Computed values

Al2SnSe4 (Cccm)
functional: r2SCAN+rVV10
total magnetic moment per atom: 0.00 Bohr magnetons per atom

triclinic Cu6 O8 Pt1 (P-1)
functional: DFT-r2SCAN
total magnetic moment per atom: 0.00 Bohr magnetons per atom

monoclinic Ag1 Ga1 Se3 Zn1 (Cm)
functional: r2SCAN+rVV10
volume per atom: 23.8 Å³ per atom

tetragonal Ge2 Tc4 Y1 (P42/mnm), (1 1 0)-oriented surface
functional: BEEF-vdW, on RPBE's structures
energy of adsorption Ead of nitrogen at the BEEF-vdW level: -0.61 eV

trigonal C26 K1 S14 Ti7 (P3)
functional: r2SCAN+rVV10
density: 2.46 g/cm3
E_hull (compound itself excluded from the hull): 26 meV per atom
energy of cohesion: 6.50 eV per atom
total density of states (TDOS) at EF: 0.16 per eV per atom

cubic Ac1 Sn3 (Pm-3m), (2 2 1)-oriented surface
functional: DFT-r2SCAN
WF: 3.44 eV

orthorhombic C8 Pb1 Te6 Tl1 Zr16 (Amm2)
functional: DFT-PBEsol
bulk modulus: 141 GPa

trigonal Ge5 Te2 (P-3m1)
functional: r2SCAN+rVV10
density: 5.59 g/cm3
E_hull (compound itself excluded from the hull): 98 meV per atom
energy of cohesion: 3.56 eV per atom
total density of states (TDOS) at EF: 0.10 per eV per atom

tetragonal Cu1 Ge2 Zr1 (P4/nmm)
functional: DFT-r2SCAN
total magnetic moment per atom: 0.00 Bohr magnetons per atom

monoclinic calcium tungstate (P2/c)
functional: DFT-r2SCAN
calculated Eg: 3.87 eV

orthorhombic In5 Rh3 Si1 Te1 (Fmm2), (1 0 0)-oriented surface
functional: DFT-PBEsol
WF: 4.20 eV

Cu(HSO4)2 (P21/c), (010) surface
functional: r2SCAN+U+rVV10
surface energy: 0.38 J m-2